Computed values

When initially bare ZrN(100), after adsorbing 14.3 S per nm² (0.84 nm² cell) is calculated with RPBE//r²SCAN+rVV10 (remark: a rebuilt layer, which a real surface needn't reach; its electronic state is in doubt; the slab may be too thin), the φ is 4.75 eV and the work function change relative to the unmodified surface is 2.62 eV.
When gaseous Cu(hfac)2 (name: bis(hexafluoroacetylacetonato)copper) is calculated with PBE0-D3(BJ)//ωB97X-D3(BJ) (remark: not checked against measurements; the double hybrid and the other functionals disagree), the EA_v is 1.98 eV.
When the La(Zr)-H(i) associate in zirconium(IV) silicate (ZrSiO4) (I4_1/amd) (charge -1, spin 1/2, about C1 symmetry, nucleus: O with 1 H at 0.99 Å, 1 Si at 1.68 Å, 1 Zr at 2.36 Å and 1 La at 2.57 Å, 2.36 Å from the atom with the most spin) is calculated with DD-PBE0 on HSE06 geometries (remark: this charge is never the stable one), the a_iso(¹⁷O) is 5.67 MHz, the ¹⁷O anisotropic HFCC A_aniso (A∥ = A_iso + 2A_aniso) is -0.72 MHz and the site spin magnetisation (Voronoi-cell integration) is 0.026 electrons.
When the elementary step *CH2CNH → *CH2CN + *H on the Ni/Si-terminated (010) facet of NiSi in the cell setting with b < a < c is calculated with rev-vdW-DF2, the N-H bond length in the transition state (breaking bond) is 1.50 Å, the magnitude of the TS imaginary frequency with the slab atoms held fixed is 1053 cm^-1, the net atomic Bader charges summed over the adsorbate in the transition state is -1.78 e and the ΔZPE‡ (forward) is -0.20 eV.
We ran r²SCAN+rVV10//rev-vdW-DF2 on the reaction Co(CH2CHCH2)(CO)3(g) + 2 SiH3N(CH3)2(g) → CoSi2(s) + CH3CHCH2(g) + 2 CH3NCH2(g) + 3 CO(g) + 7/2 H2(g) (remark: this method missed its lab check, putting depositions too far uphill) and found that its electronic contribution to the reaction energy is 3.60 eV, its free energy of reaction, ΔGr, at 200 °C and a partial pressure of 1 bar for each gas is -1.02 eV, its free energy of reaction, ΔGr, at 300 °C and a partial pressure of 1 bar for each gas is -1.86 eV and its free energy of reaction, ΔGr, at 400 °C and a partial pressure of 1 bar for each gas is -2.70 eV.
We ran HSE06-D3(BJ)//r²SCAN+rVV10 with a ωB97M-V cluster correction on the reaction O-H* + SnMe4 → O-SnMe3* + CH4 (first ligand exchange) on α-cristobalite SiO2(101) with a single-silanol density of 4.9 nm⁻² (1.63 nm² cell) (remark: r2SCAN+rVV10 missed its lab check on barriers) and found that its Ea (from the adsorbed state) is 1.32 eV, its TS energy relative to isolated reactants is 0.77 eV, its reverse barrier height measured from the adsorbed product state is 2.26 eV and its overall kinetic barrier (largest E_later − E_earlier over all pairs of states, counting desorption) is 1.32 eV.
We ran HSE06-D3(BJ)//r²SCAN+rVV10 on the reaction Sn* + 4 F* + NMe3(g) → Sn vacancy + SnF4(NMe3)(g) at a top Sn atom (originally bonded to 5 O and 1 F) on fluorinated (110) face of rutile-phase SnO2 carrying 9.3 fluorine atoms per square nanometer (1.29 nm² cell) (remark: not checked against measurements; sensitive to the slab's thickness) and found that its overall reaction energy per removed atom is 4.28 eV.
We ran ωB97M-V//ωB97X-D3(BJ) on the gas-phase protolysis ScBr3 + CH3C(O)OH → Sc(CH3C(O)O)Br2 + HBr and found that its Eckart tunneling coefficient of the highest-lying transition state at 100 °C is 1, its Eckart tunneling coefficient of the highest-lying transition state at 200 °C is 1, its Eckart tunneling coefficient of the highest-lying transition state at 300 °C is 1 and its Eckart tunneling coefficient of the highest-lying transition state at 400 °C is 1.